DFT results

- MoCu₃ (Pmmn, #59): GGA-PBEsol E_f 0.3 eV/atom
- Sr₂ScBiO₆ (Fm3̄m, #225): LDA E_f -2.7 eV/atom
- ZnAl2O4 (P-42m): HSE (remark: doubtful: it includes the strain energy of another functional's geometry) E_f -2.6 eV/atom; vs experiment: ZnAl2O4 (gahnite, Fd-3m): formation enthalpy = -493.6 kcal/mol, or -3.058 eV/atom (298 K)
- C₂HgN₂O₂ (C2/m, #12): r²SCAN+D3(BJ) E_f -0.3 eV/atom
- ScMnAl (Imma): r²SCAN (remark: doubtful: it includes the strain energy of another functional's geometry) E_f -0.4 eV/atom
- La₂LiAuIn₄ (Amm2, #38): r²SCAN+SOC (remark: doubtful: it includes the strain energy of another functional's geometry) E_f -0.6 eV/atom
- TaW₃S₇Te (P3m1, #156): rev-vdW-DF2 E_f -0.9 eV/atom
- MgInAsSe (R3m, #160): GGA-PBEsol E_f -0.6 eV/atom
- Y2Se3 (Ia-3): MACE-MPA-0 (machine-learned potential) E_f -1.9 eV/atom
- Ti₃Co₂Cu₂ (I4/mmm, #139): MACE-MPA-0 (machine-learned potential) E_f -0.2 eV/atom
- BaCaZnSe₃ (P1, #1), P1 order with 67% unlike pairs: r²SCAN E_f -1.7 eV/atom
- In₄Ga₂P₅As (P3m1, #156): r²SCAN E_f -0.4 eV/atom
- TlLaIn2Cl6 (R3): AM05 E_f -1.5 eV/atom
- KLi2IrH6 (P-3m1): GGA-PBEsol E_f -0.5 eV/atom
- Nb2Mo5 (C2/m): r²SCAN E_f -0.1 eV/atom
- Ca₅Se₄Te (I4/m, #87): AM05 (remark: doubtful: it includes the strain energy of another functional's geometry) E_f -1.9 eV/atom
- ZnSnCl₆ (P3̄, #147): HSE E_f -1.0 eV/atom
- K2ZrCl4Br2 (I4/m): TM E_f -2.0 eV/atom
- CaRuO₄ (I4₁/amd, #141): mBEEF (remark: doubtful: it includes the strain energy of another functional's geometry) E_f -1.9 eV/atom
- C12H4N2Se2 (P-1): rVV10 E_f 0.2 eV/atom
- Rb2LiInH6 (Fm-3m): LDA (remark: doubtful: it includes the strain energy of another functional's geometry) E_f -0.3 eV/atom
- HfPt (Pmma, #51): WC (remark: doubtful: it includes the strain energy of another functional's geometry) E_f -1.0 eV/atom; vs experiment: HfPt (phase not stated): formation enthalpy = -226.7 kJ/mol (crystal structure not reported)
- Mg₆SnO₈ (Fm3̄m, #225): MS2 (remark: doubtful: it includes the strain energy of another functional's geometry) E_f -2.5 eV/atom
- Hf₄CB (I4₁md, #109): LDA (remark: doubtful: it includes the strain energy of another functional's geometry) E_f -0.5 eV/atom
- Au₈Ag (I4/mmm, #139): PET-OMAD-S (machine-learned potential) E_f 0.0 eV/atom
- TiW2MoCo8 (P3m1): GGA-PBEsol E_f -0.1 eV/atom
- In₆GaP₆Sb (R3m, #160): GGA-PBEsol E_f -0.2 eV/atom
- C₃H₆Se (P2₁/c, #14): HSE06+D3(BJ) (remark: doubtful: it includes the strain energy of another functional's geometry) E_f -0.1 eV/atom
- HfSHCl (R3m, #160): rev-vdW-DF2 E_f -1.5 eV/atom
- NiGe₂ (I4/mmm, #139): r²SCAN E_f 0.3 eV/atom
- La4LuZr3Bi2Sb2 (C2): r²SCAN E_f -0.8 eV/atom
- PdSiS₂Se (C2/m, #12): LDA (remark: doubtful: it includes the strain energy of another functional's geometry) E_f -0.5 eV/atom